Formula  Symmetry  Case  Theory  Remark  Result
Hg2Cd3S4Se  I-4m2  -  MACE-MPA-0 (machine-learned potential)  without LO-TO splitting  highest phonon wavenumber at q = 0 (without LO–TO splitting) 252 1/cm
Nb2Mo2AgCu3  P4mm  +1.6% biaxial strain in the (001) plane  DFT (LDA)  -  electronic DOS in a window of about ±0.2 eV centered on the Fermi energy 0.778 states/eV per atom